Calculated properties

When a calcium substitutional on strontium (Ca_Sr) in Ge3Mg4Sr (No. 123) (1 in 4) is calculated with optB88-vdW (remark: doubtful: it includes the strain energy of another functional's geometry), the substitution energy is 0.43 eV.

When Se substituting for Cl (site 3 of 6) in FeCl3 (P1) (1 in 24) is calculated with DFT (LDA), the calculated largest gap near EF is 0.422 eV and the calculated energy gap between occupied and unoccupied states is 0.422 eV.

We ran HISS on Co5FeGa6 (No. 12) and found that its electronic DOS in a window of about ±0.4 eV centered on the Fermi energy is 0.136 states/eV per atom.

When the (10-11) facet of Au3Ba4 (No. 166) (9.4 Å film) is calculated with DFT (r2SCAN), the WF is 2.47 eV.